Calculated properties

* diamond-cubic germanium, interstitial H atom paired with S at a substitutional site (Hᵢ–S_Ge), at the measured lattice, charge +1, C3v symmetry, local vibrational mode: the highest of 3, mainly a stretch of Ge-H: DFT (r2SCAN) (remark: the cell may be too small) Δω_harm (H→D at the defect) -613.6 cm^-1, harmonic H/D frequency ratio with the defect's H replaced by D 1.405
* H-terminated Si(110) (one H per surface Si atom), etch step (*Si)(*SiH)Si(OH)2 + H2O(g) + NH3(g) → (*SiH)Si(OH)3 + *SiH + NH3(g) (H2O breaking the Si-Si back bond, with NH3 as the proton's relay; once the site has reacted with 1 H2O), cell area 1.25 nm²: r²SCAN+rVV10 (remark: the saddle covers only part of the step) zero-point energy term ΔZPE in the reaction barrier from the adsorbed state -0.01 eV, zero-point energy correction to the TS energy with respect to the isolated reactants 0.15 eV
* Sb₂Te₃ (antimony telluride), recoiling Te atom, tetradymite structure, PKA bonded to 3 Sb, 140-atom supercell at 0 K, r2SCAN+rVV10 lattice constants, recoil direction [0.68 -1 0.32 0.05], 28° off the nearest bond direction, impact parameter 1.2 Å to the Te atom 4.1 Å ahead, single trajectory at a PKA energy of 18.8 eV: DFT (r2SCAN) (remark: not checked against measurements) E_stored (relaxed defect configuration) 3.39 eV
* layered hexagonal (held flat) AlN with Be on 25% of the cation sites and Sn on 25% of the cation sites, stress-free, one quasi-random Al24Be12Sn12N48 cell: HSE06 on r²SCAN+rVV10 geometries (remark: this method missed its lab check) calculated bandgap energy (counting any defect levels) 1.59 eV
* MgO [Fm-3m], Sc on Mg's site next to Ti on Mg's site, charge +1, spin 1, about C2v symmetry, nucleus: O with 1 Sc at 2.13 Å and 5 Mg at 2.13 Å, 4.65 Å from the atom with the most spin, mean of 2 alike: hybrid DFT (HSE06) ¹⁷O HFC principal value Aii (lowest in magnitude) 0.23 MHz, ¹⁷O HFC principal value Aii (second largest in magnitude) 0.32 MHz, ¹⁷O principal hyperfine coupling constant (largest in magnitude) -0.68 MHz, core-polarisation term of the isotropic ¹⁷O HFCC 0.20 MHz
* bare Cu₂O (111) substrate, C atom (in CH3; bonded to 3 H, and to O of the surface; one of 2 alike) of reacted AlMe3 (split into CH3Al (on O), CH3 (on O) and CH3CuO (with CuO from the slab, with no bond to the surface)), θ = 0.81 nm⁻²: PBEsol ΔSCF on r²SCAN+rVV10 geometries (remark: its lab check passed, but had no case like this; another termination may be more stable; the surface is metastable, as it has a lower form; includes a rearrangement of the slab; other products may be lower; less sure, as electrons probably drifted into a level that the hole pulls down) C 1s binding energy (referenced to the vacuum level of the adsorbate-free surface, calibrated to one measured line) 291.12 eV
* O₂ on clean Ni(100), coverage 1.04 per nm², reacted: split into 2 × O (on Ni), 1 O-O bond opened: rev-vdW-DF2 (remark: the same calculation in r2SCAN+rVV10 missed its lab check; other products may be lower) reactive adsorption energy relative to the gas-phase molecule (negative = exothermic) -5.58 eV
* ligand-anion loss from TiCl₃(Me-amd) by dissociative electron attachment in the gas phase, forming Me-amd⁻ and neutral TiCl₃, Me-amd: N,N'-dimethylacetamidinato: ωB97M-V//ωB97X-D3(BJ) (remark: not checked against measurements) thermodynamic threshold (T = 0 K) 1.67 eV
* Co (cobalt) [Fm-3m, No. 225], Mn-F pair (Mn on Co's site and F off-centre on a vacant Co site), 108-site supercell, pair separation 2.05 Å, lattice-site separation 2.48 Å, 2 common host neighbors, F coordinated by 2 Co: RPBE on rescaled r²SCAN geometries (remark: the same calculation in r2SCAN missed its lab check on indium's pairs in Cu and Ag; may include binding to the vacancy beside F) pair binding energy (positive when binding is favorable) 0.276 eV
* gaseous AlH2(tBu), name: (tert-butyl)dihydridoaluminium: G0W0@ωB97X-D3(BJ)//ωB97X-D3(BJ) (remark: not checked against measurements) BE of occupied level 2 (levels counted from the highest, degeneracies grouped) 11.1 eV, BE of occupied level 3 (levels counted from the highest, degeneracies grouped) 11.8 eV, BE of occupied level 4 (levels counted from the highest, degeneracies grouped) 13.2 eV, BE of occupied level 5 (levels counted from the highest, degeneracies grouped) 13.6 eV, BE of occupied level 6 (levels counted from the highest, degeneracies grouped) 13.8 eV, BE of occupied level 7 (levels counted from the highest, degeneracies grouped) 15.1 eV
* amorphous ternary oxide containing gallium and zinc in a mole ratio of 5 to 1, O atom (bonded to 2 Ga and 1 Zn; 2.42 Å from the defect) (the higher in coupling of 2 such) at interstitial H (charge -1; as a hydroxyl; nearest metals Ga at 2.5 Å, Zn at 2.6 Å, Ga at 2.7 Å, Zn at 2.8 Å and Ga at 3.0 Å): HSE06 on r²SCAN geometries (remark: such values missed their lab check; a learned potential made the glass; metals trap two of the electrons) ¹⁷O quadrupole coupling constant (C_Q) 5.07 MHz
* Ta [Im-3m], Rh on Ta's site: DFT (r2SCAN) (remark: not checked against measurements) solution energy of Rh relative to bulk Rh -1.44 eV
* Si₃N₄ (amorphous, surface NH₂: 4.3 nm⁻², surface NH: 4.3 nm⁻²), band of the C-H stretch of CH3 bonded to N (the 2nd highest in wavenumber of 3 such; one mode per cell) at the reacting site after the step N-H* + Hf(NMe2)4 → N-Hf(NMe2)3* + HNMe2, 1.2 nm² surface cell: rev-vdW-DF2 (remark: such values missed their lab check in r2SCAN+rVV10; one small patch, and a learned potential made the glass; the product may have lower forms) harmonic normal-mode frequency 2917 cm^-1
* the gas-phase oxidative addition Rh(hfac)(CO) + CH3CH2I → Rh(C2H5)(hfac)I(CO), hfac: hexafluoroacetylacetonate: r²SCAN-D4//ωB97X-D3(BJ) (remark: the same calculation in ωB97M-V missed its lab check on activation energies; backside and radical paths weren't searched) ΔH‡ (298 K, singlet path, vs. separated reactants) -72.4 kJ/mol
* vapor-phase conversion of ReF₆ and AlCl₃ into ReClF₅ and AlCl₂F by exchange of ligands: ωB97X-D3(BJ) transition-state entropy at 298 K and 1 bar (relative to the separated reactants, doublet path, step 1 of 2) -164.6 J/(mol K), zero-point contribution to the transition-state enthalpy (relative to the separated reactants, doublet path, step 1 of 2) 6.8 kJ/mol
* Ta₄N₃ [I4/mmm, No. 139], interstitial Sn atom (Snᵢ), vacancy-ordered rock-salt structure: RPBE on r²SCAN geometries (remark: not checked against measurements) solution energy of Sn relative to bulk Sn 8.32 eV
* W(NtBu)2(NMe2)2 adsorbed on bare β-Ga2O3(010), intact molecule, surface coverage 0.49 nm^-2: r²SCAN+rVV10 (remark: not checked against measurements; the surface is metastable, as it has a lower form) adsorption energy (negative if bound) -4.49 eV
* adatom of silicon on the (10-11)-oriented ruthenium surface, Si at 1.5 at./nm², strongest binding site: rev-vdW-DF2 maximum displacement of the host atoms 0.08 Å, deformation energy E_def of the host lattice 0.14 eV
* pristine Si₀.₅Ge₀.₅(100) with buckled dimers in a p(2×2) arrangement, Al atom (in CH3AlCl; bonded to C and Cl, and to Ge of the surface) of reacted AlMe2Cl (split into CH3AlCl (on Ge and Si) and CH3 (on Si)), θ = 0.82 nm⁻²: HSE06 ΔSCF on r²SCAN+rVV10 geometries (remark: its lab check passed, but had no case like this; one random arrangement of the alloy; its calibration, in a metal, may not carry over; other products may be lower) Al 2p3/2 binding energy (referenced to the vacuum level of the adsorbate-free surface, calibrated to one measured line) 79.25 eV
* Mo₂C (dimolybdenum carbide) [Pbcn, No. 60], vacancy-assisted Mn migration, on the Mo site, paired with a V_Mo, axes a < c < b: RPBE on r²SCAN geometries Mn magnetic moment at the saddle point 2.69 μ_B
* the reaction Ta(CH3)(NH3)Cl2* → Ta(NH3)Cl2* + CH3* on N-terminated ε-TaN(10-11): harmonic transition-state theory on rev-vdW-DF2 (remark: this method missed its lab check on barriers) log10 of the forward rate constant in s⁻¹ at 200 °C 7.3, log10 of the forward rate constant in s⁻¹ at 300 °C 8.4, log10 of the forward rate constant in s⁻¹ at 400 °C 9.2
* the reaction SiH3Cl* → SiH3* + Cl* on Si-terminated MnP-type RhSi(011) (axes b < a < c) precovered with 4.4 PF3 per nm², 1.58 nm² cell: RPBE//rev-vdW-DF2 (remark: not checked against measurements; an adsorbed state may be short-lived) ΔE_rxn (species adsorbed separately) 0.36 eV
* the gas-phase protolysis IrF6 + H2O2 → Ir(OOH)F5 + HF: r²SCAN-D4//ωB97X-D3(BJ) (remark: the same calculation in ωB97M-V missed its lab check on activation energies; strong spin-orbit coupling is left out) Δ‡H at 298 K (quartet path, vs. separated reactants) 47.7 kJ/mol
* tetragonal (P42/nmc) HfO₂ co-doped with Al on 6.25% and Gd on 6.25% of the cation sites, with compensating vacancies on 3.12% of the O sites, fully relaxed, single Hf₂₈Al₂Gd₂O₆₂ SQS: r²SCAN+rVV10 (remark: this method missed its lab check; the polar phase is strongly distorted; the tetragonal cell is distorted, and is tetragonal only on average) ΔE vs. Pca2_1 -43.3 meV per formula unit
* Ag/Os(0001) (single adatom, B step, triangular microfacet): transition-state theory on r²SCAN+rVV10 (remark: this method missed its lab check on barriers) step-down hop rate per path at 25 °C 27000 s⁻¹, step-down hop rate per path at 100 °C 930000 s⁻¹, step-down hop rate per path at 250 °C 5.2e+07 s⁻¹, step-down hop rate per path at 400 °C 4.8e+08 s⁻¹
* m-zirconia, Si replacing Zr paired with Nb replacing Zr (SiZr–NbZr), charge 0, spin 1/2, about C1 symmetry, nucleus: O with 1 Nb at 2.01 Å and 2 Zr at 2.09 to 2.13 Å, 2.01 Å from the atom with the most spin: PBEsol on HSE06 geometries isotropic hyperfine parameter a for ¹⁷O 2.92 MHz, uniaxial hyperfine constant b of the oxygen-17 nucleus (A∥ = a + 2b) -4.27 MHz, ¹⁷O NQCC 2.07 MHz, local spin population from Voronoi analysis 0.039 electrons
* layered hexagonal (held flat) AlN with Y on 33.3% of the cation sites, clamped to the wurtzite phase's (0001) plane at +3% biaxial strain, one quasi-random Al32Y16N48 cell: r²SCAN+rVV10 mean Bader charge on Al atoms 2.49 e, mean Bader charge on Y atoms 1.95 e, mean Bader charge on N atoms -2.31 e
* Al(CH3CH(CH2)CH3)Br adsorbed on Al-terminated D023-ZrAl3(110): optB88-vdW//rev-vdW-DF2 (remark: the same calculation in rev-vdW-DF2 missed its lab check) formation energy taking Al(s), HBr(g), CH₄(g) and H₂(g) as the reference states -0.13 eV
* amorphous In-Ga-Zn oxide (In:Ga:Zn = 3:2:1), O atom (bonded to 2 In, 1 Ga and 1 Zn; to 1 In, 1 Ga and 1 Zn without the defect; 3.34 Å from the defect) at an O vacancy (charge +2; the missing O was bonded to 1 In and 2 Ga; nearest metals Ga at 1.7 Å, In at 2.3 Å, Ga at 2.9 Å, Ga at 3.0 Å and In at 3.5 Å): DFT (r2SCAN) (remark: not checked against measurements; a learned potential made the glass; without the cell's charged background, about 0.2 eV higher per unit of positive charge; with the core hole its sign may differ) initial-state O 1s core-level binding energy shift relative to the O average in the defect-free film 0.37 eV, initial-state O 1s core-level binding energy shift relative to the same atom in the defect-free structure -0.03 eV
* NH₃-mediated hydrolytic cleavage of the Si–H bond of SiF₃-H in water, 3 additional explicit H₂O, etchant at 1 mol L⁻¹, associative reaction path: ωB97M-V/SMD//B3LYP-D4 (remark: this method missed its lab check) overall free-energy barrier ΔG‡ (25 °C, largest climb from the reactants or any earlier minimum) 92.2 kJ/mol, log10 of the pseudo-first-order Eyring rate constant per bond in s⁻¹ at 25 °C and 1 mol/L etchant -3.4, common logarithm of the per-bond second-order rate constant k2 in L mol⁻¹ s⁻¹ (Eyring theory, 25 °C, infinite dilution) 4.1
* GaP (space group F-43m) doped with Cd to 1.5×10²¹ cm⁻³ (6.25% substitution of Ga), periodic neutral impurities, r2SCAN lattice of the undoped host, spin-orbit coupling neglected: LAK on r²SCAN geometries (remark: not checked against measurements) VBM position above EF in the charged, jellium-compensated undoped cell with the same hole count 0.321 eV
* 4H-silicon carbide, Sc replacing Si paired with B replacing Si (ScSi–BSi), 4H polytype, charge -1, spin 1/2, on the hexagonal site of Si and the quasi-cubic site of Si, about Cs symmetry, nucleus: Si with 4 C at 1.87 to 1.90 Å, 1.88 Å from the atom with the most spin, mean of 2 alike: r²SCAN on HSE06 geometries local spin population from Voronoi analysis 0.000 electrons